{"formula": "CO₂", "sg": "Pbcn, no. 60", "case": "-2.25% (100) biaxial strain", "xc": "PET-MAD-S 1.6+D3(BJ) (machine-learned potential)", "lowest optical phonon at the zone centre (negative if imaginary) [cm⁻¹]": -29.75}
{"formula": "PtSTe", "sg": "F4̄3m, no. 216", "xc": "r2SCAN0", "volume [Å³ per atom]": 24.6}
{"formula": "FeMn₂Nb", "sg": "P4/mmm, no. 123", "xc": "RPA@PBEsol", "remark": "doubtful: it includes the strain energy of another functional's geometry", "energy of formation [eV per atom]": 0.07}
{"formula": "RuFe₂Cr", "sg": "I4̄m2, no. 119", "xc": "r2SCAN", "remark": "doubtful", "density of states within about 0.2 eV of the Fermi level [states/eV per atom]": 0.814, "mean Fermi velocity [10⁵ m/s]": 3.196, "spin polarisation near the Fermi level [%]": -41.91, "largest spin moment on one atom [μB]": 2.645}
{"formula": "ordered In₀.₅Sc₀.₅N", "sg": "P6̄m2, no. 187", "xc": "r2SCAN", "volume [Å³ per atom]": 14.2}
{"formula": "TaSiGe", "sg": "P3₁12, no. 151", "xc": "r2SCAN", "energy of formation [eV per atom]": -0.30}
{"formula": "BiGaIr₂Nb₂", "sg": "I4̄2d, no. 122", "case": "in the Nb₂Co₂GaBi lattice", "xc": "PBEsol", "hole mass (harmonic mean over directions) [m_e]": 0.380, "shear modulus (Hill average) [GPa]": 81.55, "Young's modulus (Hill average) [GPa]": 226.1, "elastic constant C11 [GPa]": 426.4, "elastic constant C12 [GPa]": 283.0}
{"formula": "AgZn₂Au", "sg": "P4/mmm, no. 123", "xc": "LDA", "elastic constant C13 [GPa]": 150.2, "elastic constant C33 [GPa]": 168.9, "elastic constant C44 [GPa]": 87.88, "Poisson's ratio (Hill average)": 0.387}